Crystal  Symmetry  Method  Remark  Magnetic moment [μB/atom]
Mg2WO5  C2/c  r²SCAN  -  0.00
As2TeSe2  P21/c  r²SCAN  -  0.00
tetragonal Al₄CdSSb₄  I-4  r²SCAN+rVV10  -  0.00
cubic H₇Sc₄  P-43m  r²SCAN  -  0.00
SrHgO2  R-3m  r²SCAN  -  0.00
hexagonal AlRhTh  P-62m  r²SCAN  -  0.00
Sr2Al2O5  Ima2  r²SCAN  -  0.00
cubic Br₆Cs₂TlY  Fm-3m  r²SCAN+rVV10  -  0.00
monoclinic MnO₈P₂Sn  P2₁/m  r²SCAN+U  -  0.00
perovskite GaHoO₃  -  r²SCAN  4f moments left out  0.00
cubic Be₂Ru  Fd-3m  r²SCAN  -  0.21
rhombohedral Cu₃K₃P₂  R-3m  r²SCAN+rVV10  -  0.00
trigonal C₃HfZr₂  P-3m1  OFR2  -  0.00
tetragonal LaNaO₂  I4₁/amd  HSE  -  0.00
orthorhombic AlSbTeZn  Pmn2₁  r²SCAN  -  0.00
MgPd2Sn2  Pmmn  r²SCAN  -  0.00
monoclinic CaClO₂Sb  P2₁/m  r²SCAN+rVV10  -  0.00
orthorhombic N₂TaTi₃  Cmcm  r²SCAN  -  0.00
monoclinic B₄CoFe₃  Pm  r²SCAN  -  0.00
Magnéli phase O₁₃V₇  -  r²SCAN+U  -  0.45
orthorhombic ErMnSi  Pnma  r²SCAN  4f moments left out  0.00
NiHg4  Im-3m  r²SCAN  -  0.00
orthorhombic Ba₃S₅Si  Pnma  r²SCAN  -  0.00
orthorhombic GaK₂NaP₂  Ibam  r²SCAN  -  0.00